DFT results

When gaseous NbF5(NHMe2)⁻ (doublet, anion of: (dimethylamine)pentafluoroniobium) is calculated with ωB97X-D3(BJ), the smallest niobium–fluorine internuclear separation (central atom to ligand) is 1.925 Å, the longest Nb(center)–F(ligand) distance is 2.002 Å, the Nb–N interatomic distance is 2.363 Å, the minimum bond angle θ(F–Nb–F) is 89 degrees, the widest angle at niobium between two Nb–F bonds is 176 degrees and the F-Nb-N bond angle (min.) is 77 degrees.